DFT results

Task: estimate the HSE06 result for cubic MgScNi4 in F-43m, cubic.
Answer: electronic DOS in a window of about ±0.4 eV centered on the Fermi energy 0.465 states/eV per atom

Q: What does vdW-DF3-opt2 give for triclinic ordered In0.75Al0.25Sb in P-1, triclinic?
A: The electronic DOS in a window of about ±0.4 eV centered on the Fermi energy is 0.578 states/eV per atom.

Task: estimate the mBEEF result for orthorhombic RuIrO4 in Cmmm, orthorhombic.
Answer: electronic DOS in a window of about ±0.4 eV centered on the Fermi energy 0.446 states/eV per atom

Q: What does PBEsol give for a Ta dopant on an Er site (Ta_Er) in C15 ErPt2 (1 out of 8) (remark: not the ground state)?
A: The electronic DOS in a window of about ±0.4 eV centered on the Fermi energy is 1.984 states/eV per atom, the spin polarisation near the Fermi level is -66.69 %, the net spin magnetic moment per cell is 18.02 Bohr magnetons and the highest spin magnetic moment among all atomic sites is 2.540 Bohr magnetons.

Q: What does r2SCAN+D3(BJ) give for a neutral C vacancy (site 2 of 3) in NbTi5C6 in P-3m1 (48-atom cell)?
A: The electronic DOS in a window of about ±0.4 eV centered on the Fermi energy is 0.228 states/eV per atom.

Task: estimate the PBEsol result for trigonal Hf2Pd3In in P-3m1, trigonal.
Answer: electronic DOS in a window of about ±0.4 eV centered on the Fermi energy 0.634 states/eV per atom

Task: estimate the r2SCAN result for Sc substituting for Ti (10-fold site) in Ti3Cu4 in I4/mmm (1 in 15).
Answer: electronic DOS in a window of about ±0.4 eV centered on the Fermi energy 0.494 states/eV per atom, spin polarisation near the Fermi level 5.32 %, net spin magnetic moment per cell 1.639 Bohr magnetons and highest spin magnetic moment among all atomic sites 0.356 Bohr magnetons

Task: estimate the r2SCAN+SOC result for a neutral missing vanadium atom (Va_V) in orthorhombic VMo2 in Cmcm, orthorhombic (supercell of 36 atoms).
Answer: electronic DOS in a window of about ±0.4 eV centered on the Fermi energy 0.659 states/eV per atom

Q: What does HSEsol give for a Sc dopant on an Ir site (Sc_Ir) in cubic IrSn2 in Fm-3m, cubic (1 out of 8)?
A: The electronic DOS in a window of about ±0.4 eV centered on the Fermi energy is 0.342 states/eV per atom.

Task: estimate the r2SCAN result for a Ga dopant on an Au site (Ga_Au) (11-fold site) in hexagonal Au2Zn3Sn2 in P63/mmc, hexagonal (1 out of 12).
Answer: electronic DOS in a window of about ±0.4 eV centered on the Fermi energy 0.310 states/eV per atom

Task: estimate the r2SCAN result for hexagonal CrP in P-6m2, hexagonal.
Answer: electronic DOS in a window of about ±0.4 eV centered on the Fermi energy 0.529 states/eV per atom

Q: What does HSE06 give for hexagonal Zr5CoPb3 in P63/mcm, hexagonal?
A: The electronic DOS in a window of about ±0.4 eV centered on the Fermi energy is 0.683 states/eV per atom.

Q: What does HISS give for a neutral missing Mg atom (V_Mg) (next to 4 Ca and 8 Mg) in monoclinic CaMg5La2 in C2/m, monoclinic (supercell of 32 atoms)?
A: The electronic DOS in a window of about ±0.4 eV centered on the Fermi energy is 0.645 states/eV per atom.

Task: estimate the HSE06 result for a neutral Mg interstitial in Mg2Rh2Zn in P4/mbm (40-atom cell).
Answer: electronic DOS in a window of about ±0.4 eV centered on the Fermi energy 0.210 states/eV per atom

Task: estimate the PBEsol result for neutral antisite In on the Bi sublattice (In_Bi) in tetragonal In9SnBi2 in P4/mmm, tetragonal (supercell of 24 atoms).
Answer: electronic DOS in a window of about ±0.4 eV centered on the Fermi energy 0.491 states/eV per atom

Q: What does HSE06 give for an Al dopant on a Mg site (Al_Mg) in tetragonal Mg2Sc2Ir4B in I4/mmm, tetragonal (1 out of 8)?
A: The electronic DOS in a window of about ±0.4 eV centered on the Fermi energy is 0.203 states/eV per atom.

Q: What does r2SCAN+SOC give for Y2HfIr3 in P4/mmm?
A: The electronic DOS in a window of about ±0.4 eV centered on the Fermi energy is 0.466 states/eV per atom.

Task: estimate the TPSS result for hexagonal Pd2Si.
Answer: electronic DOS in a window of about ±0.4 eV centered on the Fermi energy 0.228 states/eV per atom

Task: estimate the PBEsol result for a neutral missing Ni atom (V_Ni) in tetragonal MoRu2Ni in P4/mmm, tetragonal (supercell of 32 atoms).
Answer: electronic DOS in a window of about ±0.4 eV centered on the Fermi energy 0.900 states/eV per atom

Task: estimate the vdW-DF2 result for monoclinic ordered PbSn2Zn0.5Hg0.5Se4 in C2/m, monoclinic.
Answer: electronic DOS in a window of about ±0.4 eV centered on the Fermi energy 0.252 states/eV per atom

Task: estimate the PBEsol result for P substituting for C (site 3 of 3) in Ta3Mo5C4N4 in Cm (1 in 8).
Answer: electronic DOS in a window of about ±0.4 eV centered on the Fermi energy 0.320 states/eV per atom

Task: estimate the r2SCAN result for triclinic Zr5Ni2 in P-1, triclinic.
Answer: electronic DOS in a window of about ±0.4 eV centered on the Fermi energy 1.064 states/eV per atom

Task: estimate the PBEsol result for a Sc dopant on a Zr site (Sc_Zr) in triclinic Hf2ZrC3 in P-1, triclinic (1 out of 4).
Answer: electronic DOS in a window of about ±0.4 eV centered on the Fermi energy 0.180 states/eV per atom

Task: estimate the HSE06+D3(BJ) result for monoclinic Ta2Mo3S10 in Cm, monoclinic.
Answer: electronic DOS in a window of about ±0.4 eV centered on the Fermi energy 0.226 states/eV per atom